Computed values

formula; space group; case; functional; remark; result
beta-ZrNiH; Cmcm, orthorhombic; r²SCAN meta-GGA geometry, axes labelled b, c, a from longest to shortest; PBEsol + Boltzmann transport with a constant mean free path; "the same calculation in r2SCAN missed its lab check; so anisotropic that a polycrystal's value can lie far from the mean"; "normal Hall coefficient at 295 K (low field along a, negative for n-type conduction) -0.160 ×10⁻¹⁰ m³/C; normal Hall coefficient at 295 K (low field along b, negative for n-type conduction) 0.082 ×10⁻¹⁰ m³/C; normal Hall coefficient at 295 K in a weak magnetic field parallel to c (negative for n-type conduction) 2.47 ×10⁻¹⁰ m³/C; orientationally averaged weak-field ordinary Hall coefficient at 295 K 0.797 ×10⁻¹⁰ m³/C"
the reaction Al(N(CH3)2)(iPr-amd)* → Al(N(CH3)2)* + iPr-amd* on Al/Co-terminated CoAl(110); -; iPr-amd: N,N'-diisopropylacetamidinate; rev-vdW-DF2; "this method missed its lab check; the program warned about an electronic state"; activation barrier relative to the adsorbed reactant 1.05 eV
fluorinated α-Al₂O₃(0001), θ(F) = 10.2 nm⁻²; -; reaction Al* + 3 F* + Hacac(g) → Al vacancy + AlF2(acac)(g) + HF(g) at a top Al atom (originally bonded to 3 F and 3 O), restructured surface, 1.37 nm² supercell; rev-vdW-DF2//r2SCAN+rVV10; "r2SCAN+rVV10 missed its lab check on which materials etch; the starting site has a lower form; the surface has many rebuilt forms, and lower ones may exist"; overall reaction energy per atom removed 2.99 eV
surface dissociation step SiH₃* + * → SiH₂* + H* on Si/Ti-terminated Ti₅Si₃(0001); -; -; RPBE//rev-vdW-DF2; the program warned about an electronic state; activation barrier relative to the adsorbed reactant 0.74 eV
gaseous Mo(C2H4)(CO)2; -; name: dicarbonyl(ethylene)molybdenum; CCSD(T)//ωB97X-D3(BJ); not checked against measurements; "vertical ionization potential 7.51 eV; EA_vert 1.02 eV; electron affinity E(optimized neutral) − E(optimized anion) 1.11 eV; anion VDE 1.73 eV"
gas-phase dissociative electron attachment e⁻ + AlCl3(NHMe2) → AlCl2(NHMe2) + Cl⁻; -; -; CCSD(T)//ωB97X-D3(BJ); not checked against measurements; thermodynamic threshold energy at 0 K 1.88 eV
MoCl₅* → MoCl₄* + Cl* on Mo(110) precovered with 8.0 Cl/nm²; -; surface cell area 1.12 nm²; rev-vdW-DF2; "this method puts whole depositions too far uphill; the layer rearranges into a higher form than its reference, and a lower one may exist; an adsorbed state may be short-lived"; energy of reaction with all species adsorbed separately -0.57 eV
gas-phase abstraction Rh(Me-amd)(CO)2 + H → Rh(CH3NC(CH2)NCH3)(CO)2 + H2; -; Me-amd: N,N'-dimethylacetamidinate; transition-state theory with Eckart tunneling on ωB97M-V//ωB97X-D3(BJ); not checked against measurements; "log₁₀ of the rate coefficient in cm³ molecule⁻¹ s⁻¹ at 100 °C in the high-pressure limit -15.8; log₁₀ of the rate coefficient in cm³ molecule⁻¹ s⁻¹ at 200 °C in the high-pressure limit -14.9; log₁₀ of the rate coefficient in cm³ molecule⁻¹ s⁻¹ at 300 °C in the high-pressure limit -14.3; log₁₀ of the rate coefficient in cm³ molecule⁻¹ s⁻¹ at 400 °C in the high-pressure limit -13.8"
Si(100)-(2×1), with one F on each dimer atom; -; "etch step (*Ge)2SiF2 → the surface without it + SiF2(g) (SiF2 leaving; once the site has reacted with 1 F2; Ge in place of three of the site's Si neighbours), 1.18 nm² cell"; r2SCAN+rVV10; not checked against measurements; ΔE to the adsorbed final state, prior to desorption 2.55 eV
a-SiO₂ with CH₃ bonded to surface Si at 4.1 groups/nm²; -; "C atom (in CH3; bonded to 3 H, and to Si of the surface) of reacted InMe3 (split into C2H6In (on O) and CH3 (on Si)), adsorbate coverage of 0.69 per nm²"; HSE06 ΔSCF on r2SCAN+rVV10 geometries; "not checked against measurements; one small patch, and a learned potential made the glass; other products may be lower"; C 1s binding energy shift with respect to C bound to 3 H and one In in gaseous trimethylindium 0.39 eV
a-In–Ga–Zn–O with cation ratio In:Ga:Zn = 4:2:3; -; "In atom (bonded to 6 O; 2.77 Å from the defect) at interstitial H (charge -1; as H on metal; nearest metals Ga at 1.8 Å, In at 1.8 Å, Zn at 2.5 Å, In at 2.8 Å and Ga at 2.8 Å)"; r²SCAN; "such values missed their lab check, which had only other elements; a learned potential made the glass; usually not the lowest form at this charge; the sign means little, as η is near 1"; "¹¹⁵In C_Q 128 MHz; quadrupole asymmetry parameter η 0.93"
isolated P⁰–Br⁰ atom pair; -; zero of energy at infinitely separated atoms, lowest electronic state obtained; scalar-relativistic PBE0; not checked against measurements; "interaction energy at a separation of 0.5 Å 1067.6 eV; interaction energy at a separation of 0.6 Å 597.8 eV; interaction energy at a separation of 0.7 Å 353.8 eV; interaction energy at a separation of 0.8 Å 224.0 eV; interaction energy at a separation of 0.9 Å 148.2 eV; interaction energy at a separation of 1 Å 99.53 eV"